1. monoclinic CaAsPN4 [Cc, #9]: hybrid DFT (HSE06) computed band-gap energy 4.49 eV
2. tetragonal LaCoNiP2 [I-4m2, #119], (001) in-plane biaxial strain of +2%, no out-of-plane cell relaxation: DFT (r2SCAN) average distance from each atom to its closest neighbor 2.446 Å, shortest La–X distance (X in the first shell) 3.191 Å, maximum first-shell La–neighbour separation r_max 3.393 Å
3. monoclinic K3GeSe3 [C2/m, #12]: PBEsol+D3(BJ) (remark: doubtful: it includes the strain energy of another functional's geometry) E_f -1.00 eV/atom
4. monoclinic Sr2GeO4 [P2_1/c, #14]: DFT (PBEsol) total (electronic + ionic) dielectric constant 13.2
5. trigonal AlLaNi2As2 [P-3m1, #164]: DFT-LDA cell volume per atom 16.0 A^3/atom
6. monoclinic In3GaAs2NSb [Cm, #8]: DFT (r2SCAN) density 5.837 g/cm^3, average distance from each atom to its closest neighbor 2.394 Å, unit-cell parameter a 13.88 Å, cell parameter along the b axis 4.032 Å, unit-cell edge length c 7.226 Å, conventional unit-cell parameter β 100.0 degrees
7. trigonal Ba3Sc2WO9 [P-3m1, #164]: DFT (r2SCAN) lowest optical-branch frequency at the BZ center (negative for an imaginary mode) 96.79 cm^-1, direction-averaged lattice contribution to the thermal conductivity at 300 K 5.202 W m-1 K-1, lattice thermal conductivity κ⊥ (normal to c) at 300 K 5.167 W m-1 K-1, lattice thermal conductivity parallel to c (300 K) 5.271 W m-1 K-1, average κL at 300 K (isotopically pure) 5.215 W m-1 K-1
8. tetragonal Ga3P2As [I-4m2, #119], (001) in-plane biaxial strain of -3%, no out-of-plane cell relaxation: DFT (PBEsol) (remark: without LO-TO splitting) ω_max(Γ) 391 cm^-1
9. orthorhombic OsB2 [Pmmn, #59], at 6 gigapascals: rMS-RPBEl electronic density of states near the Fermi level (within about 0.2 eV) 0.198 states/eV per atom
10. trigonal InGa3P3Sb [P3m1, #156]: DFT (PBEsol) lowest optical-branch frequency at the BZ center (negative for an imaginary mode) 40.65 cm^-1
11. tetragonal Al3P2As [I-4m2, #119], +1.5% equibiaxial strain in (001): DFT (r2SCAN) cell volume per atom 21.6 A^3/atom
12. tetragonal NbCdGa2 [P4/mmm, #123]: DFT-LDA E_f -0.13 eV/atom
13. CoCuSn2 [P-3m1]: DFT (r2SCAN) electronic density of states near the Fermi level (within about 0.2 eV) 0.593 states/eV per atom, avg. Fermi velocity vF 5.827 10⁵ m/s, Drude plasma energy ħω_p averaged over directions 5.976 eV, ωp (basal plane) 6.702 eV, unscreened plasma frequency along c 4.158 eV, direction-averaged ρλ 9.312 10⁻¹⁶ Ω m²
14. rhombohedral CaMnF6 [R-3, #148], -4.5% [0001] uniaxial strain, lateral dimensions fixed: hybrid DFT (HSE06) average distance from each atom to its closest neighbor 1.854 Å, shortest Ca–X distance (X in the first shell) 2.256 Å, maximum first-shell Ca–neighbour separation r_max 2.256 Å
15. HfAu2Zn [Fm-3m]: rVV10 electronic density of states near the Fermi level (within about 0.2 eV) 0.443 states/eV per atom, avg. Fermi velocity vF 7.071 10⁵ m/s
16. orthorhombic BaCaMg [Imma, #74]: DFT (PBEsol) electron-phonon resistivity at 300 K 69.4 μΩ·cm